First-principles data

[PBEsol] In₄PdSb (space group C2/m, no. 12): electronic DOS in a window of about ±0.2 eV centered on the Fermi energy = 0.434 states/eV per atom, direction-averaged ωp = 6.766 eV, direction-averaged ρλ = 11.18 10⁻¹⁶ Ω m²
[HSE12s] Cu₄Si₂Ti₃ (space group P-62m, no. 189), same cell size and shape as Ti₃Cu₄Ge₂: electronic DOS in a window of about ±0.2 eV centered on the Fermi energy = 0.387 states/eV per atom
[PBEsol] TaNi5 (space group Cmmm): electronic DOS in a window of about ±0.2 eV centered on the Fermi energy = 0.806 states/eV per atom
[vdW-DF] Rh₄TiZn₃ (space group P4/mmm, no. 123), same cell size and shape as Al₃TiRh₄: electronic DOS in a window of about ±0.2 eV centered on the Fermi energy = 0.368 states/eV per atom
[AM05] Cu₈NiPt (space group P2/m, no. 10): electronic DOS in a window of about ±0.2 eV centered on the Fermi energy = 0.402 states/eV per atom
[r2SCAN-L] Ca2PtGaO6 (space group R-3), at 8 GPa: electronic DOS in a window of about ±0.2 eV centered on the Fermi energy = 0.520 states/eV per atom
[HSE06] Ta5W (space group P-3m1), at 4 GPa: electronic DOS in a window of about ±0.2 eV centered on the Fermi energy = 0.798 states/eV per atom
[LDA] α-Bi: electronic DOS in a window of about ±0.2 eV centered on the Fermi energy = 0.104 states/eV per atom
[TM] AlAs₅B₄ (space group R3m, no. 160): electronic DOS in a window of about ±0.2 eV centered on the Fermi energy = 0.099 states/eV per atom
[r²SCAN] AuC₂STa₄ (space group P-6m2, no. 187): electronic DOS in a window of about ±0.2 eV centered on the Fermi energy = 0.305 states/eV per atom
[SCAN] MoNbPtTi (space group F-43m, no. 216), same cell size and shape as TiNbMoCo: electronic DOS in a window of about ±0.2 eV centered on the Fermi energy = 0.805 states/eV per atom, average vF = 3.640 10⁵ m/s
[optB88-vdW] L12 NiPt₃, +4.5% shear, axes [110] and [001]: electronic DOS in a window of about ±0.2 eV centered on the Fermi energy = 1.656 states/eV per atom, average vF = 2.784 10⁵ m/s, electron spin polarization in an energy window around EF = -42.40 %, maximum atom-resolved spin moment = 0.707 μ_B, τ = 4.288 GPa
[PBEsol] MoN₄RuTi₂ (space group P-6m2, no. 187): electronic DOS in a window of about ±0.2 eV centered on the Fermi energy = 0.510 states/eV per atom
[BEEF-vdW] Al₃Cu₃MoNb (space group P4mm, no. 99): electronic DOS in a window of about ±0.2 eV centered on the Fermi energy = 0.690 states/eV per atom
[r²SCAN] Cu₃S₄Zr (space group P-43m, no. 215), same cell size and shape as TiCu₃S₄ (remark: doubtful: the average over energy may be far from the value at the Fermi level itself, and can even change the other way): electronic DOS in a window of about ±0.2 eV centered on the Fermi energy = 0.946 states/eV per atom
[BEEF-vdW] In₂LiPtTi₂ (space group P-6m2, no. 187), same cell size and shape as Ti₂PtPdIn₂: electronic DOS in a window of about ±0.2 eV centered on the Fermi energy = 0.869 states/eV per atom